DFT results

Crystal	Symmetry	Case	Method	Remark	Result
In7GaTe8	C2	neutral In vacancy (site 4 of 5), 32-atom cell, from the pure elements	r²SCAN	doubtful: it includes the strain energy of another functional's geometry	energy of formation 0.08 eV
hexagonal Au3Ag2In	P-6m2, no. 187	-	HSE	-	DOS within ~0.4 eV of EF 0.247 states/eV per atom
trigonal MgBe2N2 (10-11) surface	P-3m1, no. 164	13.6 Å thick layer	GGA-PBEsol	-	surface formation energy 1.24 J m⁻²
monoclinic SnTeS4	C2/m, no. 12	free-standing 2D crystal, layer count 1	HSE06+D3	-	EA 4.86 eV
HfCoGe2	P4/nmm	Sc substituting for Hf, 1 in 8	GGA-PBEsol	-	substitution energy E_sub -0.20 eV
hexagonal Nb2Mn3Ge	P63/mmc, no. 194	Ti on the Nb site, 1 out of 12	PET-OMat-S (machine-learned potential)	-	substitution energy E_sub -0.27 eV
orthorhombic Pd6CuZn2 (100) surface	Fmmm, no. 69	8.0 Å thick layer	r²SCAN	-	avg. NN distance rNN 2.557 Å; z_max − z_min of the slab's atomic positions 6.083 Å; shortest interatomic distance 2.534 Å
trigonal SrBi2O6	P-31m, no. 162	Ge on the Bi site, 1 out of 6	r2SCAN+D3(BJ)-ATM	-	net spin magnetization integrated over the cell 1 μB; largest single-site spin moment (m_max) 0.153 μB
tetragonal LaPdCuSn2 (100) surface	P4/nmm, no. 129	4.5 Å thick layer	r²SCAN	-	work function φ 4.16 eV
tetragonal Pt9CuZn2	P4/mmm, no. 123	Li on the Zn site, 1 out of 8	HSE	-	substitution energy E_sub -0.15 eV
trirutile zinc tantalate (100) surface	-	4.7 Å thick layer	r²SCAN	-	EA 3.99 eV
wolframite-type indium vanadate (001) surface	P2/c, no. 13	7.4 Å thick layer	HSE	-	EA 4.33 eV
tetragonal MgIn2Se4 (magnesium indium selenide)	I-42m, no. 121	(101) slab, 20.7 Å thick layer	HSE12	-	theoretical lowest direct bandgap 2.129 eV
Ba2AlSiP	P21/m	(010) surface, 4.3 Å film	GGA-PBEsol	-	EA 1.64 eV
monoclinic NaO2Cl	C2/c, no. 15	Se on the Cl site, 1 out of 6	TM	-	net spin magnetization integrated over the cell 1 μB; largest single-site spin moment (m_max) 0.332 μB
tetragonal Ni6Zn2N	P4/mmm, no. 123	Co on the Zn site, 1 out of 8	r²SCAN	-	substitution energy E_sub 0.91 eV
La8Bi4SbTe3	R-3m	-	HSE	-	DOS within ~0.4 eV of EF 0.328 states/eV per atom
Rb2MoOBr5	I4mm	V substituting for Mo, 1 in 4	HSE	-	theoretical largest spacing between adjacent energy levels near the Fermi level 1.636 eV; theoretical energy gap between occupied and unoccupied states 1.636 eV; net spin magnetization integrated over the cell 3 μB; largest single-site spin moment (m_max) 0.482 μB
rhombohedral HfTeH2 (11-20) surface	R3m, no. 160	10.6 Å thick layer	LAK	-	IP 4.91 eV
tetragonal BaIr4Ge6 (001) surface	I-42m, no. 121	13.4 Å thick layer	GGA-PBEsol	-	surface formation energy 1.15 J m⁻²
hexagonal Rh3Cu (11-20) surface	P-6m2, no. 187	8.0 Å thick layer	HSE12	-	work function φ 4.45 eV
scheelite-type BaWO4	I41/a	Ge substituting for W, 25% Ge	OFR2	-	net spin magnetization integrated over the cell 2 μB; largest single-site spin moment (m_max) 0.513 μB
tetragonal Mn2FeAl3	P4/mmm, no. 123	-	HSE	-	magnetic moment per atom 1.16 μB per atom
Sr3CaZr4O12	P-42m	-	GGA-PBEsol	doubtful: the cell and its end members may not have kept one structure	ΔH_mix relative to SrZrO3 (I4/mcm) and CaZrO3 (I4/mcm) 2.313 meV per atom